DFT results

| formula | symmetry | system | method | remark | result |
|---|---|---|---|---|---|
| C$_{26}$H$_{10}$N$_4$S$_4$ | No. 2 | - | HSE06+D3(BJ) | doubtful: it includes the strain energy of another functional's geometry | heat of formation 0.18 eV/atom |
| Al$_4$CoRu$_3$ | No. 65 | - | r²SCAN-L | - | cell volume per atom 12.9 Å³/atom |
| PdPtOCl2 | C2/c | - | PBEsol+DMFT | - | max. long-lived d moment (PM state) 0.060 μ_B; largest equal-time local magnetic moment of any d shell 0.840 μ_B |
| MnNbC | No. 189 | - | TM | - | cell volume per atom 10.4 Å³/atom |
| hcp ruthenium metal | No. 194 | shear strain of +1.12% between the [1$\bar{1}$00] and [0001] directions | BEEF-vdW | - | N(E) within ~0.2 eV of E$_F$ 0.881 states/eV per atom; mean carrier speed at the Fermi energy 6.072 10⁵ m/s; energy relative to the unstrained structure 0.980 meV/atom; σ$_{shear}$ 2.027 GPa |
| C$_7$Cl$_9$N | No. 43 | - | r²SCAN+D4 | - | heat of formation -0.13 eV/atom |
| Fe$_2$V | No. 139 | - | GGA-PBEsol | doubtful | heat of formation -0.14 eV/atom |
| Cr$_4$YC$_4$ | No. 87 | - | SevenNet-0 (machine-learned potential) | - | Hill-averaged shear modulus G$_H$ 63.84 GPa; E$_{Hill}$ 169.8 GPa; C$_{11}$ 245.7 GPa; C$_{12}$ 124.9 GPa; C$_{13}$ 129.7 GPa; C$_{33}$ 237.4 GPa |